DFT results

r²SCAN gives the Fe-Pd-Cu compound FePd<sub>7</sub>Cu<sub>4</sub> (P-3m1, no. 164) a ΔH<sub>f</sub> of -0.1 eV atom⁻¹.